Calculated properties

monoclinic Sn₇Si₂C₃ (#8) by DFT-PBEsol → formation energy 0.63 eV per atom
rhombohedral ordered Sr₀.₅Ca₀.₅SO₄ (#148), +1.6% strain applied along the [0001] axis by PET-OMat-S+D3(BJ) (machine-learned potential) → volume 13.0 Å³ per atom
cubic Nb₂TaMo (#225) by DFT-HSE06 → theoretical band gap 0.00 eV
Cd5SnS5Te (P3m1), on the lattice of Pb5SnS5Te by HSE12s → theoretical smallest direct gap 1.535 eV
orthorhombic Te (#19) by HSE06+D3(BJ) → theoretical band gap 0.00 eV; vs expt.: Te (hexagonal, P3121): band gap = 0.34 eV
MgLaIrGe2 (C2) by DFT-HSE06 (remark: doubtful: it includes the strain energy of another functional's geometry) → formation energy -0.75 eV per atom
tetragonal ordered Sr₀.₅Ba₀.₅HfO₃ (#123) by DFT-r2SCAN → lattice constant a 4.134 Å, lattice constant c 8.268 Å, density 7.965 g/cm³, mean distance to the nearest neighbour 2.229 Å
Ge2Hg2S3Te (Cm) by PET-MAD-S 1.6 (machine-learned potential) → volume 24.3 Å³ per atom
trigonal ordered SnPbS₀.₅Se₁.₅ (#156), P = 4.5 GPa by GW (G0W0 from HSE06) → theoretical smallest direct gap 0.792 eV
monoclinic YSc₄GaN₆ (#10), [100] axis strained by +4.5%, remaining dimensions unchanged by SevenNet-l3i5 (machine-learned potential) → energy relative to the unstrained cell 23.36 meV/atom, uniaxial stress, positive in tension 13.42 GPa
rhombohedral SrLa₂SnO₆ (#146), +2% (0001) biaxial strain by mBJ (remark: doubtful) → hole mass (harmonic mean over directions) 1.957 m_e
cubic Sc₂Ti₂O₇ (#227) by DFT-HSE06 → theoretical band gap 4.05 eV